Simulation summary

When C$_{12}$H$_{15}$N$_3$O (space group #2) is calculated with r2SCAN+rVV10, the oxygen electric field gradient (V$_{zz}$) is -12.3 ×10²¹ V/m², the O quadrupolar asymmetry parameter η$_Q$ is 0.87, the O quadrupolar coupling constant C$_Q$ (absolute value) is 7.63 MHz and the O NQR frequency ν$_{NQR}$ (highest line) is 2.06 MHz.
We ran r2SCAN on ScTi$_4$Se$_8$ (space group #5) and found that its bulk/shear modulus ratio is 1.48, its v$_l$ is 4.53 km s⁻¹, its sound velocity v$_T$ (shear mode) is 2.70 km s⁻¹, its average sound velocity is 2.99 km s⁻¹, its Debye characteristic temperature is 317 K and its κ$_{min}$ is 0.70 W/(m·K).
We ran r2SCAN on YNiZn$_4$ (space group #51) and found that its interband contribution to ε$_2$ at 0.5 eV is 96, its interband contribution to ε$_2$ at 0.75 eV is 55, its interband contribution to ε$_2$ at 1 eV is 39, its interband contribution to ε$_2$ at 1.25 eV is 26, its interband contribution to ε$_2$ at 1.5 eV is 18 and its interband contribution to ε$_2$ at 2 eV is 16.
We ran r2SCAN on ScZr$_5$In$_2$ (space group #55) and found that its formation energy from the elements is -0.29 eV atom⁻¹.
When RuI3Cl (space group Cmcm) is calculated with r2SCAN+rVV10, the m$_h$* (∥ c) is 0.88 m_e, the m$_h$* (∥ a) is 1.1 m_e and the hole effective mass along the b axis is 7.6 m_e.
We ran r2SCAN on FeNi5Zn2 (space group I4/mmm) and found that its product of resistivity and electron mean free path along the least favourable axis is 33.2 ×10⁻¹⁶ Ω m².
When Ti$_2$CoGe$_2$ (space group #12) is calculated with r2SCAN, the partial DOS of Ti 3d states at E$_F$ per eV and Ti atom is 1.00, the partial DOS of Co 3d states at E$_F$ per eV and Co atom is 0.93, the partial DOS of Ge 4s states at E$_F$ per eV and Ge atom is 0.010 and the partial DOS of Ge 4p states at E$_F$ per eV and Ge atom is 0.13.
We ran r2SCAN on Na$_3$LaU$_2$N$_6$ (space group #12) and found that its nearest-neighbour bond length d(U–N) is 2.01 Å, its nearest-neighbour bond length d(Na–N) is 2.45 Å and its nearest-neighbour bond length d(La–N) is 2.51 Å.
We ran HSE06 on Sb$_4$Te$_2$Se (space group #166) and found that its calculated band gap E$_g$ is 0.00 eV.
When Y$_3$Si$_5$ (space group #43) is calculated with r2SCAN, the DOS at the Fermi level is 0.39 per eV per atom.
We ran r2SCAN on YPdAu (space group I4mm) and found that its N(E$_F$) including spin-orbit coupling is 0.45 per eV per atom.
When Pu$_4$MoO$_{10}$ (space group #166) is calculated with r2SCAN, the ab-plane effective electron mass is 9.3 m_e.